Calculated properties

ReSTe (No. 119), neutral Re on the S site, relative to the pure elements, supercell of 24 atoms
functional: r2SCAN
formation energy: 5.1 eV

lanthanum yttriate (No. 10), neutral Y self-interstitial, relative to the pure elements, supercell of 30 atoms
functional: PBEsol
formation energy: 5.0 eV

Pb2SnI6 (No. 164), neutral missing Sn atom, relative to the pure elements, supercell of 36 atoms
functional: PBE+D3(BJ)
formation energy: 2.5 eV

Cd2SSe (No. 160), neutral missing S atom (site 1 of 2), relative to the pure elements, supercell of 32 atoms
functional: r2SCAN
formation energy: 3.1 eV

ScInN2 (No. 10), neutral missing In atom (site 2 of 2), relative to the pure elements, supercell of 24 atoms
functional: MACE-MPA-0 (machine-learned potential)
formation energy: 2.4 eV

AgAuF4 (I4/mcm), neutral Ag vacancy, 24-atom cell, from the pure elements
functional: vdW-DF-cx
remark: doubtful: it includes the strain energy of another functional's geometry
formation energy: 1.9 eV

MgCd2S2Se (Cm), neutral Mg interstitial, under -2.4% of biaxial strain in the (11-20) plane (on the ordered crystal's own axes), 24-atom cell, from the pure elements
functional: PET-OMat-S (machine-learned potential)
formation energy: 1.5 eV

bismuth arsenide (No. 160), neutral missing As atom, 32-atom host supercell, As-rich regime
functional: PET-MAD-S 1.6 (machine-learned potential)
formation energy: 1.0 eV

SiGe (No. 156), neutral missing Ge atom (site 4 of 4), 32-atom host supercell, Ge-rich regime
functional: RPBE
formation energy: 3.1 eV

VW2N3 (No. 187), neutral W on the vanadium site, relative to the pure elements, supercell of 24 atoms
functional: PBEsol
formation energy: 2.3 eV

2H-molybdenum(IV) telluride (No. 194), neutral missing Te atom, 24-atom host supercell, Te-rich regime
functional: r²SCAN+rVV10
formation energy: 3.0 eV

GaAlS3 (No. 2), neutral S on the Al site, relative to the pure elements, supercell of 30 atoms
functional: PBE+D4
remark: doubtful: it includes the strain energy of another functional's geometry
formation energy: 4.5 eV